alpha-quartz SiO₂, substitutional N impurity at the O site adjacent to a substitutional Zr impurity at the Si site (N_O–Zr_Si), lowest formation energy configuration for each q | HSE06 (remark: the supercell may bias an open shell's anisotropy; depends on the cell's size; not checked against measurements) | lowest diagonal component of the elastic dipole tensor in its principal axes, for charge state +2 and a Fermi level at the valence band edge (positive if it swells the crystal) -21.8 eV | intermediate principal component of the defect elastic dipole in charge state +2, Fermi energy at the valence-band maximum, positive for a defect that expands the host 3.1 eV | maximum principal elastic dipole, charge +2, E_F − E_VBM = 0 (positive for expansion) 15.2 eV
cubic Y₂O₃, substitutional Al impurity at the Y site adjacent to an O vacancy (Al_Y–V_O), lowest formation energy configuration for each q | r2SCAN (remark: not checked against measurements) | algebraically smallest eigenvalue of P_ij, the elastic dipole tensor, in the 0 charge state (positive if the crystal expands) -10.3 eV | intermediate principal elastic dipole component, charge 0 (sign convention: positive = expansive) -6.8 eV | elastic dipole tensor, max. principal value (q = 0, > 0 for expansion) -5.8 eV
cubic diamond (C), Mg at a substitutional site adjacent to Si at a substitutional site (Mg_C–Si_C), lowest formation energy configuration for each q | DD-r²SCAN | lowest diagonal component of the elastic dipole tensor in its principal axes, for charge state -1 and a Fermi level at the valence band edge (positive if it swells the crystal) 34.3 eV | intermediate principal component of the defect elastic dipole in charge state -1, Fermi energy at the valence-band maximum, positive for a defect that expands the host 54.9 eV | maximum principal elastic dipole, charge -1, E_F − E_VBM = 0 (positive for expansion) 57.3 eV
monoclinic HfO₂ (space group P2₁/c, No. 14), substitutional Sr impurity at the Hf site adjacent to Cu at an interstitial site (Sr_Hf–Cuᵢ), lowest formation energy configuration for each q | DD-r²SCAN (remark: not checked against measurements) | lowest diagonal component of the elastic dipole tensor in its principal axes, for charge state +1 and a Fermi level at the valence band edge (positive if it swells the crystal) 19.2 eV | intermediate principal component of the defect elastic dipole in charge state +1, Fermi energy at the valence-band maximum, positive for a defect that expands the host 24.6 eV | maximum principal elastic dipole, charge +1, E_F − E_VBM = 0 (positive for expansion) 35.2 eV
rhombohedral LaAlO₃, substitutional Mg impurity at the Al site adjacent to an O vacancy (Mg_Al–V_O), lowest formation energy configuration for each q | r2SCAN (remark: rough, as the host's stress is far from linear; not checked against measurements) | lowest diagonal component of the elastic dipole tensor in its principal axes, for charge state +1 and a Fermi level at the valence band edge (positive if it swells the crystal) 4.3 eV | intermediate principal component of the defect elastic dipole in charge state +1, Fermi energy at the valence-band maximum, positive for a defect that expands the host 5.4 eV | maximum principal elastic dipole, charge +1, E_F − E_VBM = 0 (positive for expansion) 7.9 eV
4H-SiC (space group P6₃mc, No. 186), substitutional Al impurity at the Si site adjacent to F at an interstitial site (Al_Si–Fᵢ), lowest formation energy configuration for each q | HSE06 (remark: not checked against measurements) | algebraically smallest eigenvalue of P_ij, the elastic dipole tensor, in the 0 charge state (positive if the crystal expands) 11.9 eV | intermediate principal elastic dipole component, charge 0 (sign convention: positive = expansive) 12.4 eV | elastic dipole tensor, max. principal value (q = 0, > 0 for expansion) 30.5 eV
monoclinic ZrO2 (space group P21/c), Sc on Zr's site next to interstitial H, in its lowest form at each charge | r2SCAN (remark: the pair may not be bound; not checked against measurements) | lowest diagonal component of the elastic dipole tensor in its principal axes, for charge state -2 and a Fermi level at the valence band edge (positive if it swells the crystal) -2.1 eV | intermediate principal component of the defect elastic dipole in charge state -2, Fermi energy at the valence-band maximum, positive for a defect that expands the host 2.4 eV | maximum principal elastic dipole, charge -2, E_F − E_VBM = 0 (positive for expansion) 12.3 eV
zinc-blende CdTe (space group F-43m), Na on Cd's site next to interstitial H, in its lowest form at each charge | r2SCAN (remark: not checked against measurements) | algebraically smallest eigenvalue of P_ij, the elastic dipole tensor, in the 0 charge state (positive if the crystal expands) -0.7 eV | intermediate principal elastic dipole component, charge 0 (sign convention: positive = expansive) 3.2 eV | elastic dipole tensor, max. principal value (q = 0, > 0 for expansion) 3.2 eV
zinc blende InP (space group F4̄3m, No. 216), substitutional Mg impurity at the In site adjacent to a substitutional N impurity at the P site (Mg_In–N_P), lowest formation energy configuration for each q | HSE06 | lowest diagonal component of the elastic dipole tensor in its principal axes, for charge state -1 and a Fermi level at the valence band edge (positive if it swells the crystal) -13.1 eV | intermediate principal component of the defect elastic dipole in charge state -1, Fermi energy at the valence-band maximum, positive for a defect that expands the host -13.1 eV | maximum principal elastic dipole, charge -1, E_F − E_VBM = 0 (positive for expansion) -12.5 eV
periclase (MgO), substitutional Cd impurity at the Mg site adjacent to a Mg vacancy (Cd_Mg–V_Mg), lowest-energy structure on the migration pathway | r2SCAN (remark: not checked against measurements) | lowest diagonal component of the elastic dipole tensor in its principal axes, for charge state -2 and a Fermi level at the valence band edge (positive if it swells the crystal) 11.8 eV | intermediate principal component of the defect elastic dipole in charge state -2, Fermi energy at the valence-band maximum, positive for a defect that expands the host 13.5 eV | maximum principal elastic dipole, charge -2, E_F − E_VBM = 0 (positive for expansion) 15.0 eV
bixbyite In2O3 (space group Ia-3), N on O's site next to Sn on In's site, in its lowest form at each charge | r2SCAN (remark: not checked against measurements) | algebraically smallest eigenvalue of P_ij, the elastic dipole tensor, in the 0 charge state (positive if the crystal expands) -0.7 eV | intermediate principal elastic dipole component, charge 0 (sign convention: positive = expansive) -0.4 eV | elastic dipole tensor, max. principal value (q = 0, > 0 for expansion) 0.6 eV
zinc blende GaAs (space group F4̄3m, No. 216), Ni at an interstitial site (Niᵢ), lowest formation energy configuration for each q | DD-r²SCAN | lowest diagonal component of the elastic dipole tensor in its principal axes, for charge state +1 and a Fermi level at the valence band edge (positive if it swells the crystal) 1.5 eV | intermediate principal component of the defect elastic dipole in charge state +1, Fermi energy at the valence-band maximum, positive for a defect that expands the host 4.2 eV | maximum principal elastic dipole, charge +1, E_F − E_VBM = 0 (positive for expansion) 4.2 eV
α-Al2O3 (space group R-3c), Hf on Al's site next to Y on Al's site, in its lowest form at each charge | DD-r²SCAN (remark: not checked against measurements) | lowest diagonal component of the elastic dipole tensor in its principal axes, for charge state +1 and a Fermi level at the valence band edge (positive if it swells the crystal) 33.4 eV | intermediate principal component of the defect elastic dipole in charge state +1, Fermi energy at the valence-band maximum, positive for a defect that expands the host 43.0 eV | maximum principal elastic dipole, charge +1, E_F − E_VBM = 0 (positive for expansion) 43.0 eV
CuAu-I ordered InGaAs2 (space group P-4m2), Si on In's site next to a vacancy of In, an ordered alloy, in its lowest form at each charge | HSE06 (remark: not checked against measurements) | lowest diagonal component of the elastic dipole tensor in its principal axes, for charge state -2 and a Fermi level at the valence band edge (positive if it swells the crystal) -18.7 eV | intermediate principal component of the defect elastic dipole in charge state -2, Fermi energy at the valence-band maximum, positive for a defect that expands the host -17.0 eV | maximum principal elastic dipole, charge -2, E_F − E_VBM = 0 (positive for expansion) -13.3 eV
wurtzite AlN (space group P6₃mc, No. 186), substitutional Be impurity at the Al site adjacent to a substitutional Mg impurity at the Al site (Be_Al–Mg_Al), lowest formation energy configuration for each q | DD-r²SCAN (remark: not checked against measurements) | lowest diagonal component of the elastic dipole tensor in its principal axes, for charge state -1 and a Fermi level at the valence band edge (positive if it swells the crystal) -7.1 eV | intermediate principal component of the defect elastic dipole in charge state -1, Fermi energy at the valence-band maximum, positive for a defect that expands the host 6.5 eV | maximum principal elastic dipole, charge -1, E_F − E_VBM = 0 (positive for expansion) 7.3 eV
tetragonal GeO₂, substitutional Sb impurity at the Ge site (Sb_Ge), lowest formation energy configuration for each q | HSE06 (remark: not checked against measurements) | lowest diagonal component of the elastic dipole tensor in its principal axes, for charge state +1 and a Fermi level at the valence band edge (positive if it swells the crystal) 8.3 eV | intermediate principal component of the defect elastic dipole in charge state +1, Fermi energy at the valence-band maximum, positive for a defect that expands the host 10.3 eV | maximum principal elastic dipole, charge +1, E_F − E_VBM = 0 (positive for expansion) 14.0 eV